Simulation summary

[r²SCAN+U] Cl3 Cr2 H3 O3 (Fdd2): energy of the lowest non-altermagnetic order relative to the lowest altermagnetic order = -0.4 meV per magnetic atom
[r2SCAN] As2 Fe1 Mn1 (Pmc21): energy of the lowest non-altermagnetic order relative to the lowest altermagnetic order = -26.9 meV per magnetic atom
[r²SCAN+U] F1 Fe1 O3 Ti1 (Cc): energy of the lowest non-altermagnetic order relative to the lowest altermagnetic order = -0.5 meV per magnetic atom
[r²SCAN+U] Cu2OCl2 (Fddd): energy of the lowest non-altermagnetic order relative to the lowest altermagnetic order = 0.0 meV per magnetic atom
[r²SCAN+U] As2 Ni1 O6 (P42/mnm): energy of the lowest non-altermagnetic order relative to the lowest altermagnetic order = -11.3 meV per magnetic atom
[r²SCAN+U] NiWO4 (I41md): energy of the lowest non-altermagnetic order relative to the lowest altermagnetic order = -4.8 meV per magnetic atom
[r²SCAN+U] O4 Ru1 Ti1 (P21/c): energy of the lowest non-altermagnetic order relative to the lowest altermagnetic order = -9.6 meV per magnetic atom
[r²SCAN+U] Fe3 O14 P4 Zn1 (P21/c): energy of the lowest non-altermagnetic order relative to the lowest altermagnetic order = -0.3 meV per magnetic atom
[r²SCAN+U] Be1 Cu1 O2 (P41212): energy of the lowest non-altermagnetic order relative to the lowest altermagnetic order = -8.8 meV per magnetic atom
[r2SCAN] Fe3 Mn2 O24 Sr4 Y4 Zr3 (Cc): energy of the lowest non-altermagnetic order relative to the lowest altermagnetic order = 6.0 meV per magnetic atom, mean altermagnetic band splitting = 0.255 eV, maximum altermagnetic spin splitting = 0.66 eV
[r²SCAN+U] O4 Si1 V2 (Fd-3m): energy of the lowest non-altermagnetic order relative to the lowest altermagnetic order = -7.4 meV per magnetic atom
[r2SCAN] GdAlO3 perovskite (Pnma): energy of the lowest non-altermagnetic order relative to the lowest altermagnetic order = -0.9 meV per magnetic atom
[r²SCAN+U] Mo8O21 (Pc): energy of the lowest non-altermagnetic order relative to the lowest altermagnetic order = -4.1 meV per magnetic atom
[r2SCAN] In1 O4 Os1 (Pnc2): energy of the lowest non-altermagnetic order relative to the lowest altermagnetic order = -19.4 meV per magnetic atom
[r²SCAN+U] Cu1 O3 Ti1 (Cc): energy of the lowest non-altermagnetic order relative to the lowest altermagnetic order = -4.2 meV per magnetic atom
[r²SCAN+U] Mn2 O3 (C2/c): energy of the lowest non-altermagnetic order relative to the lowest altermagnetic order = -45.4 meV per magnetic atom